Calculations on Sb(OH)₄⁻ (aq) (seesaw, S = 0) with B3LYP-D4/C-PCM with no outer waters yield a minimum antimony–oxygen bond length to an OH ligand of 2.046 Å and a longest Sb–OH bond of 2.206 Å.